Formula & System & Theory & Remark & Energy relative to the polar Pca21 phase [meV per formula unit] \\
\hline
Al-doped antipolar o-HfO$_2$ (Pbca), Al on 6.25% of cation sites, 1.56% compensating and 1.56% uncompensated V_O as fractions of O sites & stress-free, Hf$_{30}$Al$_2$O$_{62}$ SQS supercell, one configuration & r2SCAN & not checked against measurements & 16.7 \\
antipolar Pbca polymorph of Hf$_{0.5}$Zr$_{0.5}$O$_2$ co-substituted with yttrium (3.12% of metal sites) and gallium (3.12% of metal sites) and compensated by oxygen vacancies (1.56% of oxygen sites) & stress-free, Hf$_{15}$Zr$_{15}$YGaO$_{63}$ SQS supercell, one configuration & r2SCAN+rVV10 & not checked against measurements & -14.3 \\
antipolar Pbca phase of Hf$_{0.5}$Zr$_{0.5}$O$_2$ with Lu and Ta substituted on 12.5% and 12.5% of the cation sites, respectively & stress-free, Hf$_{12}$Zr$_{12}$Lu$_4$Ta$_4$O$_{64}$ SQS supercell, one configuration & PBEsol & not checked against measurements & -13.9 \\
Sn-substituted ZrO$_2$ with the tetragonal P42/nmc structure and an Sn cation fraction of 18.8% & stress-free, Zr$_{26}$Sn$_6$O$_{64}$ SQS supercell, one configuration & LDA & the same calculation in r2SCAN+rVV10 missed its lab check & 11.2 \\
non-polar Pbcn phase of Hf$_{0.5}$Zr$_{0.5}$O$_2$ with 6.25% of the cations replaced by In and 6.25% by Ta & stress-free, Hf$_{14}$Zr$_{14}$In$_2$Ta$_2$O$_{64}$ SQS supercell, one configuration & r2SCAN & not checked against measurements & 25.1 \\
Si-substituted Hf$_{0.5}$Zr$_{0.5}$O$_2$ (monoclinic, P21/c) with a Si cation fraction of 3.12% & stress-free, Zr$_{16}$Hf$_{15}$SiO$_{64}$ SQS supercell, one configuration & r2SCAN+rVV10 & not checked against measurements & -33.7 \\
tetragonal ZrO$_2$ (P42/nmc) whose cation sites are 12.5% Gd and 6.25% Si and whose O sites are 3.12% vacant for charge compensation & stress-free, Zr$_{26}$Gd$_4$Si$_2$O$_{62}$ SQS supercell, one configuration & LDA & the same calculation in r2SCAN+rVV10 missed its lab check; the polar phase is strongly distorted; the tetragonal cell is distorted, and is tetragonal only on average & -75.3 \\
tetragonal (P42/nmc) Hf0.5Zr0.5O2 with Nd on 12.5% of the cation sites and compensating vacancies on 3.12% of the O sites & stress-free, one quasi-random Hf14Zr14Nd4O62 cell & HSE06 on r2SCAN+rVV10 geometries & the same calculation in r2SCAN+rVV10 missed its lab check & -14.1 \\
orthorhombic antipolar ZrO$_2$ (space group No. 61, Pbca) containing samarium on 18.8% of its cation sites and charge-balancing oxygen vacancies on 4.69% of its O sites & stress-free, Zr$_{26}$Sm$_6$O$_{61}$ SQS supercell, one configuration & HSE06 on r2SCAN+rVV10 geometries & not checked against measurements; the polar phase is strongly distorted; a more distorted form of the stress-free antipolar phase is lower & 4.0 \\
Sn-substituted HfO$_2$ (monoclinic, P21/c) with a Sn cation fraction of 3.12% & stress-free, Hf$_{31}$SnO$_{64}$ SQS supercell, one configuration & PBEsol & not checked against measurements & -58.1 \\
monoclinic (P21/c) Hf0.5Zr0.5O2 with Gd on 6.25% of the cation sites and compensating vacancies on 1.56% of the O sites & stress-free, one quasi-random Hf15Zr15Gd2O63 cell & PBEsol & not checked against measurements & -43.5 \\
orthorhombic antipolar ZrO$_2$ (space group No. 61, Pbca) containing zinc on 9.38% of its cation sites and charge-balancing oxygen vacancies on 4.69% of its O sites & stress-free, Zr$_{29}$Zn$_3$O$_{61}$ SQS supercell, one configuration & r2SCAN & not checked against measurements & -13.3 \\
orthorhombic antipolar Hf$_{0.5}$Zr$_{0.5}$O$_2$ (space group No. 61, Pbca) containing cobalt on 3.12% of its cation sites and charge-balancing oxygen vacancies on 1.56% of its O sites & stress-free, Zr$_{16}$Hf$_{15}$CoO$_{63}$ SQS supercell, one configuration & PBEsol & not checked against measurements & -10.9 \\
monoclinic (P21/c) ZrO2 with Ce on 12.5% of the cation sites, with the dopants filling adjacent cation planes in turn, normal to the polar phase's a axis & stress-free, Zr28Ce4O64 cell & r2SCAN & not checked against measurements & -32.0 \\
P42/nmc-phase ZrO$_2$ whose cation sites are 6.25% Co and whose O sites are 3.12% vacant, the vacancies compensating the dopant & stress-free, Zr$_{30}$Co$_2$O$_{62}$ SQS supercell, one configuration & PBEsol & the same calculation in r2SCAN+rVV10 missed its lab check & -14.7 \\
tetragonal (P42/nmc) HfO2 with Al on 6.25% of the cation sites, Si on 3.12% of the cation sites and compensating vacancies on 1.56% of the O sites & stress-free, one quasi-random Hf29Al2SiO63 cell & r2SCAN & the same calculation in r2SCAN+rVV10 missed its lab check; the tetragonal cell is distorted, and is tetragonal only on average & -31.8 \\
(Al, V)-codoped t-ZrO$_2$ (P42/nmc) with dopants on 9.38% and 9.38% of cation sites, respectively & stress-free, Zr$_{26}$Al$_3$V$_3$O$_{64}$ SQS supercell, one configuration & r2SCAN+rVV10 & this method missed its lab check; the polar phase is strongly distorted; the tetragonal cell is distorted, and is tetragonal only on average & -51.1 \\
P21/c monoclinic Hf$_{0.5}$Zr$_{0.5}$O$_2$ with 12.5% Al and 6.25% Ti cation-site substitution and 3.12% compensating O-site vacancies & stress-free, Hf$_{13}$Zr$_{13}$Al$_4$Ti$_2$O$_{62}$ SQS supercell, one configuration & PBEsol & not checked against measurements; a more distorted form of the stress-free polar phase is lower & -69.8 \\
antipolar orthorhombic (Pbca) Hf0.5Zr0.5O2 with Al on 3.12% of the cation sites, Ga on 3.12% of the cation sites and compensating vacancies on 1.56% of the O sites & stress-free, one quasi-random Hf15Zr15AlGaO63 cell & r2SCAN+rVV10 & not checked against measurements & -4.5 \\
Hf$_{0.5}$Zr$_{0.5}$O$_2$:Sn (non-polar orthorhombic, Pbcn) with Sn at 6.25% of cation sites and 3.12% uncompensated vacancies on the O sites & stress-free, Hf$_{15}$Zr$_{15}$Sn$_2$O$_{62}$ SQS supercell, one configuration & HSE06 on r2SCAN+rVV10 geometries & not checked against measurements & 58.6 \\
orthorhombic antipolar Hf$_{0.5}$Zr$_{0.5}$O$_2$ (space group No. 61, Pbca) containing iron on 18.8% of its cation sites and charge-balancing oxygen vacancies on 4.69% of its O sites & stress-free, Hf$_{13}$Zr$_{13}$Fe$_6$O$_{61}$ SQS supercell, one configuration & r2SCAN+rVV10 & not checked against measurements & -10.4 \\
antipolar orthorhombic (Pbca) ZrO2 with Ge on 6.25% of the cation sites, with the dopants filling adjacent cation planes in turn, normal to the polar phase's c axis & relaxed lattice, Zr$_{30}$Ge$_2$O$_{64}$ simulation cell & r2SCAN+rVV10 & not checked against measurements & 22.5 \\
antipolar orthorhombic Pbca HfO$_2$ with an uncompensated oxygen-vacancy concentration of 3.12% of O sites & relaxed lattice, Hf$_{32}$O$_{62}$ simulation cell & HSE06 on r2SCAN+rVV10 geometries & not checked against measurements & -14.0 \\
Hf$_{0.5}$Zr$_{0.5}$O$_2$:Lu,Nb (12.5 and 12.5 cat%, respectively) in the monoclinic P21/c phase & stress-free, Hf$_{12}$Zr$_{12}$Lu$_4$Nb$_4$O$_{64}$ SQS supercell, one configuration & r2SCAN & not checked against measurements & -42.9 \\
P42/nmc-phase HfO$_2$ whose cation sites are 18.8% Dy and whose O sites are 4.69% vacant, the vacancies compensating the dopant & stress-free, Hf$_{26}$Dy$_6$O$_{61}$ SQS supercell, one configuration & PBEsol & the same calculation in r2SCAN+rVV10 missed its lab check; the polar phase is strongly distorted; the tetragonal cell is distorted, and is tetragonal only on average; nearer to cubic than to tetragonal & -49.7 \\
(In, Nb)-codoped t-HfO$_2$ (P42/nmc) with dopants on 6.25% and 6.25% of cation sites, respectively & stress-free, Hf$_{28}$In$_2$Nb$_2$O$_{64}$ SQS supercell, one configuration & r2SCAN & the same calculation in r2SCAN+rVV10 missed its lab check; the tetragonal cell is distorted, and is tetragonal only on average & 62.6 \\
Hf$_{0.5}$Zr$_{0.5}$O$_2$:Sc,Ta (6.25 and 6.25 cat%, respectively) in the monoclinic P21/c phase & stress-free, Hf$_{14}$Zr$_{14}$Sc$_2$Ta$_2$O$_{64}$ SQS supercell, one configuration & r2SCAN+rVV10 & not checked against measurements & -39.6 \\
lanthanum-doped Hf$_{0.5}$Zr$_{0.5}$O$_2$, monoclinic P21/c polymorph, 12.5% cation-site substitution, 3.12% of O sites vacant as compensation & stress-free, Hf$_{14}$Zr$_{14}$La$_4$O$_{62}$ SQS supercell, one configuration & LDA & not checked against measurements & -1.3 \\
Ti-substituted Hf$_{0.5}$Zr$_{0.5}$O$_2$ (monoclinic, P21/c) with a Ti cation fraction of 6.25% & stress-free, Hf$_{15}$Zr$_{15}$Ti$_2$O$_{64}$ SQS supercell, one configuration & r2SCAN & not checked against measurements & -58.4 \\
P42/nmc-phase Hf$_{0.5}$Zr$_{0.5}$O$_2$ with 12.5% V cation substitution compensated by vacancies on 3.12% of the cation sites & stress-free, Zr$_{14}$Hf$_{13}$V$_4$O$_{64}$ SQS supercell, one configuration & PBEsol & the same calculation in r2SCAN+rVV10 missed its lab check; the tetragonal cell is distorted, and is tetragonal only on average & -24.9 \\
Lu-doped orthorhombic Pbcn HfO$_2$ with 6.25% of cation sites doped and charge-compensating O vacancies on 1.56% of O sites & stress-free, Hf$_{30}$Lu$_2$O$_{63}$ SQS supercell, one configuration & HSE06 on r2SCAN+rVV10 geometries & not checked against measurements & 27.1 \\
Sn-doped Pbcn HfO$_2$ (6.25 cat.% Sn) & stress-free, Hf$_{30}$Sn$_2$O$_{64}$ SQS supercell, one configuration & HSE06 on r2SCAN+rVV10 geometries & not checked against measurements & -28.5 \\